Simulation summary

DFT (r2SCAN) run on WFe₄Al (F4̄3m, no. 216) finished: density of states within about 0.4 eV of the Fermi energy = 0.604 states/eV per atom, spin polarization near the Fermi level = 22.33 %, largest on-site spin moment = 2.380 μB
SevenNet-l3i5+D3(BJ) (machine-learned potential) run on (111)-oriented Rb₂ReI₆ surface (Fm3̄m, no. 225), slab thickness = 19.4 Å (remark: not the ground state) finished: surface energy γ = 0.14 J/m²
hybrid DFT (HSE06) run on (112̄0)-oriented Ag₆TeO₆ surface (R3̄, no. 148), slab thickness = 5.1 Å finished: electron affinity (EA) = 4.46 eV
EV93 run on SrMg₂Zn₉ (C2/m, no. 12), neutral zinc vacancy (site 1 of 3), 36-atom supercell finished: density of states within about 0.4 eV of the Fermi energy = 0.271 states/eV per atom
N12-SX run on (001)-oriented IrSbTe surface (P2₁3, no. 198), slab thickness = 9.6 Å finished: E_vac − E_VBM = 4.86 eV
hybrid DFT (HSE06) run on Ge₅S₂SeTe₂ (P1, no. 1), neutral germanium vacancy (site 4 of 5), 50-atom cell, chemical potentials of the pure elements (remark: doubtful: it includes the strain energy of another functional's geometry) finished: defect formation enthalpy ΔH_f = -0.19 eV
hybrid DFT (HSE06) run on trirutile Ta₂VO₆, silver at the tantalum position, 1 out of 8 (remark: not the ground state) finished: computed maximum bandgap in the neighbourhood of the Fermi energy = 0.575 eV, net spin magnetic moment per cell = 8 μB, largest on-site spin moment = 1.897 μB
DFT (r2SCAN) run on delta′-Ti2N (I41/amd), Si substituting for Ti, 5% Si finished: unit cell dimension a = 4.116 Å, lattice parameter c = 8.765 Å, ⟨d_NN⟩ (dopant site, 3-fold coordination) = 1.951 Å, ΔV_atom/V_atom = -1.607 %
hybrid DFT (HSE06) run on CoPbO₆At (P312, no. 149), neutral hydrogen at an interstitial site, 27-atom supercell finished: computed maximum bandgap in the neighbourhood of the Fermi energy = 1.152 eV, computed E_gap (HOMO-LUMO) = 1.152 eV, net spin magnetic moment per cell = 1 μB
DFT (r2SCAN) run on (110)-oriented Cs₂RuCl₆ surface (Fm3̄m, no. 225), slab thickness = 3.6 Å finished: mean nearest-neighbour (NN) spacing = 2.593 Å, film thickness measured between the outermost atomic centers = 3.329 Å, shortest nearest-neighbor distance = 2.342 Å
DFT (PBEsol) run on RhCoPt₂ (R3̄m, no. 166) (remark: without LO-TO splitting) finished: maximum zone-center phonon frequency (no LO-TO splitting) = 259 cm-1
hybrid DFT (HSE06) run on CdHg₅Se₂Te₄ (Cm, no. 8), neutral tellurium antisite on the mercury site (site 3 of 5), 36-atom cell, chemical potentials of the pure elements (remark: doubtful: it includes the strain energy of another functional's geometry) finished: defect formation enthalpy ΔH_f = 1.95 eV
DFT-LDA run on Sc3Sb2S (P-3m1) finished: density of states within about 0.4 eV of the Fermi energy = 0.386 states/eV per atom
DFT (PBEsol) run on CaFeSn3 (I4mm), (100) surface, 9.4 Å film (remark: doubtful: the cells may differ in a second way, such as a distortion that only some of them made, so their differences needn't come from the stated change) finished: net spin moment = 0.26 μB/atom
hybrid DFT (HSE06) run on TaW₂SnS₈, two-dimensional crystal finished: density of states within about 0.4 eV of the Fermi energy = 0.215 states/eV per atom
GAM run on HfTiSe₄ (Imma, no. 74) (remark: doubtful: it includes the strain energy of another functional's geometry) finished: E_form = -0.72 eV per atom
DFT (r2SCAN) run on Cu₂Al₃ (P3̄m1, no. 164), scandium at the aluminum position (6-fold site), 1 out of 27 finished: density of states within about 0.4 eV of the Fermi energy = 0.276 states/eV per atom
MACE-MPA-0 (machine-learned potential) run on Sc5ZrN6 (C2/m), (010) surface, 14.3 Å film finished: surface energy γ = 2.53 J/m²
hybrid DFT (HSE06) run on Cd2HgZn2S5 (Cm), neutral Zn vacancy (site 2 of 2), 30-atom cell, from the pure elements (remark: doubtful: it includes the strain energy of another functional's geometry) finished: defect formation enthalpy ΔH_f = 5.32 eV
HISS run on (110)-oriented NiAsO₄ surface (I4₁md, no. 109), slab thickness = 13.2 Å (remark: doubtful: it includes the strain energy of another functional's geometry) finished: surface energy γ = 0.66 J/m²
PET-MAD-S 1.6 (machine-learned potential) run on Pd6CdGa (P-6m2) finished: V/N = 15.4 Å³ per atom
DFT-LDA run on PbCO2Cl (C2/m), (110) surface, 8.3 Å film finished: computed band gap E_g = 3.02 eV
optPBE-vdW run on (100)-oriented CaRhCoP₂ surface (I4̄m2, no. 119), slab thickness = 7.8 Å finished: work function Φ = 4.30 eV
DFT (r2SCAN) run on WO3 (P-421m), Au substituting for W, 12.5% Au finished: computed E_gap (HOMO-LUMO) = 0.000 eV
hybrid DFT (HSE06) run on WAl, (001) thin film, parent-cubic {100} orientation, thickness of about 12 Å, with replacement of the outermost aluminum by copper finished: density of states within about 0.2 eV of the Fermi energy = 0.764 states/eV per atom
PET-OMat-S (machine-learned potential) run on Cd₆TeS₄Se (Cm, no. 8) finished: Voigt–Reuss–Hill shear modulus = 16.09 GPa, Young's modulus E in the Hill approximation = 43.36 GPa, maximum phonon frequency at Γ (simulation cell) = 268.6 cm-1, Cd₆S₅Se–Cd₆Te₅Se mixing energy (Cm endmembers as reference) = 17.17 meV per atom, ν_VRH = 0.348, longitudinal wave speed c_L in a polycrystal = 3.740 km s⁻¹
DFT (PBEsol) run on ZrVMn4 (F-43m), neutral Zr vacancy, 24-atom cell finished: average outward relaxation of the first-neighbor shell around the defect = -0.111 Å, largest atomic shift in the host crystal = 0.224 Å
DFT (PBEsol) run on CaMn₄Ge₆ (I4̄2m, no. 121) finished: density of states within about 0.4 eV of the Fermi energy = 0.681 states/eV per atom, spin polarization near the Fermi level = -39.97 %, largest on-site spin moment = 1.498 μB
DFT (r2SCAN) run on Ca₂Pd₄AlGe₃ (P4̄m2, no. 115), lead at the aluminum position, 1 out of 4 finished: density of states within about 0.4 eV of the Fermi energy = 0.476 states/eV per atom
PET-OMAD-S (machine-learned potential) run on Pt5CuP (P4/mmm), neutral Cu-on-Pt antisite (11-fold site), 28-atom cell, from the pure elements finished: defect formation enthalpy ΔH_f = 0.15 eV
hybrid DFT (HSE06) run on InGa₇P₆As₂ (Cm, no. 8), neutral arsenic vacancy (site 2 of 2), 32-atom supercell finished: computed maximum bandgap in the neighbourhood of the Fermi energy = 0.504 eV, computed E_gap (HOMO-LUMO) = 0.000 eV
OFR2 run on (110)-oriented IrRhZnAl surface (F4̄3m, no. 216), slab thickness = 10.5 Å (remark: doubtful: it includes the strain energy of another functional's geometry) finished: surface energy γ = 2.18 J/m²